[r2SCAN shifted to the HSE06 gap] HoZnPO (R-3m): refractive index at 589 nm (across c) = 2.98, refractive index at 589 nm (along c) = 3.00
[r2SCAN+U shifted to the HSE06 gap] NiO6RhY2 (C2/m): refractive index at 589 nm (at 34° from b) = 2.28, refractive index at 589 nm (at 61° from c) = 2.28, refractive index at 589 nm (at 33° from c) = 2.69
[r2SCAN+rVV10 shifted to the HSE06 gap] Cl6GeK2Sn (R3): refractive index at 589 nm (across c) = 1.97, refractive index at 589 nm (along c) = 1.95
[r2SCAN+U+rVV10 shifted to the HSE06 gap] Ca2Cl8PbV (P2/m): refractive index at 589 nm (at 38° from a) = 1.83, refractive index at 589 nm (at 38° from c) = 1.85, refractive index at 589 nm (along b) = 1.89
[r2SCAN+rVV10 shifted to the HSE06 gap] C20H14F4I2N4O2 (P-1): refractive index at 589 nm (at 37° from c) = 1.69, refractive index at 589 nm (at 26° from b) = 1.77, refractive index at 589 nm (at 53° from a) = 2.03
[r2SCAN shifted to the HSE06 gap] AuRu2O3F6 (Cm): refractive index at 589 nm (nearly perpendicular to the ab plane) = 2.87, refractive index at 589 nm (at 7° from a) = 3.38, refractive index at 589 nm (along b) = 3.85
[r2SCAN+rVV10 shifted to the HSE06 gap] KSe4Tl2V (I-42m): refractive index at 589 nm (across c) = 3.58, refractive index at 589 nm (along c) = 2.88
[r2SCAN+rVV10 shifted to the HSE06 gap] AuBr6CuK (P1): refractive index at 589 nm (at 42° from a) = 1.70, refractive index at 589 nm (at 49° from a) = 2.95, refractive index at 589 nm (at 42° from c) = 3.54